Computed values

| crystal | symmetry | case | theory | remark | result | experimental value |
|---|---|---|---|---|---|---|
| hexagonal Mo2CrTaN4 | P-6m2 | uniaxial strain ε = -1.5% along [11-20] | r2SCAN | - | DOS within ~0.2 eV of EF 0.469 states/eV per atom; strain energy per atom 3.643 meV per atom; uniaxial tensile stress (negative in compression) -8.096 GPa | - |
| hexagonal VHfS4 | P-6m2 | - | PBE+D3(BJ) | - | DOS within ~0.2 eV of EF 0.303 states/eV per atom; spin polarisation of the electronic states near the Fermi level -52.28 %; highest spin moment of any atom 0.826 Bohr magnetons | - |
| FeSe | P63mc | - | LDA | - | DOS within ~0.2 eV of EF 0.858 states/eV per atom; mean carrier speed at the Fermi energy 2.602 10⁵ m/s; spin polarisation of the electronic states near the Fermi level -19.99 %; highest spin moment of any atom 1.207 Bohr magnetons | - |
| trigonal AlWN2 | P3m1 | - | r2SCAN | - | DOS within ~0.2 eV of EF 0.667 states/eV per atom; mean carrier speed at the Fermi energy 2.378 10⁵ m/s | - |
| orthorhombic NbTaAsP | Imm2 | uniaxial strain ε = +1.6% along [010] | r2SCAN | - | DOS within ~0.2 eV of EF 0.136 states/eV per atom; strain energy per atom 2.931 meV per atom; uniaxial tensile stress (negative in compression) 3.564 GPa | - |
| orthorhombic PtCoFe | Imm2 | - | PBEsol | - | DOS within ~0.2 eV of EF 1.122 states/eV per atom; mean carrier speed at the Fermi energy 2.729 10⁵ m/s; spin polarisation of the electronic states near the Fermi level -62.39 %; highest spin moment of any atom 2.700 Bohr magnetons | - |
| WP | P-6m2 | - | LDA | - | DOS within ~0.2 eV of EF 0.400 states/eV per atom; mean carrier speed at the Fermi energy 6.583 10⁵ m/s | - |
| tetragonal PtRhW6 | P4/mmm | (001) biaxial strain, ε = -1% | LDA | - | DOS within ~0.2 eV of EF 0.874 states/eV per atom | - |
| Ga2NSb | P3m1 | - | PBEsol | - | DOS within ~0.2 eV of EF 0.353 states/eV per atom | - |
| Ru4SbP | P4mm | on the lattice of Ru4AsP | r2SCAN | - | DOS within ~0.2 eV of EF 0.740 states/eV per atom | - |
| orthorhombic SnInCu3Ni3 | Pmm2 | - | r2SCAN | - | DOS within ~0.2 eV of EF 0.641 states/eV per atom; spin polarisation of the electronic states near the Fermi level -34.69 %; highest spin moment of any atom 0.417 Bohr magnetons | - |
| trigonal W2HfN3 | P-3m1 | - | SCAN | - | DOS within ~0.2 eV of EF 0.395 states/eV per atom | - |
| trigonal B2NAs | P-3m1 | in the B2NP lattice | rev-vdW-DF2 | - | DOS within ~0.2 eV of EF 0.191 states/eV per atom | - |
| rhombohedral ReSTe | R3m | - | PBEsol | - | DOS within ~0.2 eV of EF 0.739 states/eV per atom; mean carrier speed at the Fermi energy 3.264 10⁵ m/s | - |
| rhombohedral AlZn | R-3m | - | r2SCAN | - | DOS within ~0.2 eV of EF 0.317 states/eV per atom; mean carrier speed at the Fermi energy 14.59 10⁵ m/s | - |
| rhombohedral FePt | R-3m | - | WC | - | DOS within ~0.2 eV of EF 0.757 states/eV per atom; mean carrier speed at the Fermi energy 4.479 10⁵ m/s; spin polarisation of the electronic states near the Fermi level -52.85 %; highest spin moment of any atom 2.893 Bohr magnetons | FePt (CuAuI type, P4/mmm): ordered moment 2.8 μB (for Fe, 300 K, atomically ordered) |
| hexagonal CoRh | P-6m2 | (10-10) biaxial strain, ε = +1.2% | vdW-DF | - | DOS within ~0.2 eV of EF 1.121 states/eV per atom; mean carrier speed at the Fermi energy 3.590 10⁵ m/s; spin polarisation of the electronic states near the Fermi level -37.47 %; highest spin moment of any atom 1.939 Bohr magnetons; strain energy per atom 4.230 meV per atom; mean in-plane stress (negative in compression) 4.089 GPa | - |
| ferrite (elemental iron) | - | - | optB88-vdW | - | DOS within ~0.2 eV of EF 0.996 states/eV per atom; mean carrier speed at the Fermi energy 4.032 10⁵ m/s; spin polarisation of the electronic states near the Fermi level 43.72 %; GH 88.70 GPa; VRH-averaged elastic modulus E 232.3 GPa; stiffness matrix element C11 296.1 GPa | shear modulus 81.4 GPa (293 K), Young's modulus 197 GPa (298 K), C11 237 GPa (bcc, 250 K) |
| tetragonal SnCuO2 | P4mm | (001) biaxial strain, ε = -1.2% | rev-vdW-DF2 | doubtful | DOS within ~0.2 eV of EF 0.249 states/eV per atom | - |
| BaPtCd | P-6m2 | - | TPSS | - | DOS within ~0.2 eV of EF 0.356 states/eV per atom; mean carrier speed at the Fermi energy 5.834 10⁵ m/s | - |
| tetragonal SnCuIn2 | P4/mmm | - | WC | - | DOS within ~0.2 eV of EF 0.440 states/eV per atom; mean carrier speed at the Fermi energy 8.015 10⁵ m/s | - |
| cubic Ni6PtMn | Fm-3m | - | WC | - | DOS within ~0.2 eV of EF 1.216 states/eV per atom; highest spin moment of any atom 3.354 Bohr magnetons | - |
| CaCu5-type Cu5Sr | P6/mmm | - | r2SCAN+D3(BJ) | - | DOS within ~0.2 eV of EF 0.454 states/eV per atom | - |
| trigonal Al2NP | P3m1 | - | PBE+rVV10L | - | DOS within ~0.2 eV of EF 0.259 states/eV per atom | - |